DFT results

1. monoclinic niobium dioxide fluoride (NbO₂F) (#9): r2SCAN shifted to the HSE06 gap refractive index nb at 589 nm 1.88, index of refraction along c at a wavelength of 589 nm 2.05, n(589 nm) for E ⊥ bc 2.25
2. orthorhombic Hf₂NbC₃ (#62): r²SCAN electronic DOS at the Fermi energy 0.24 per eV per atom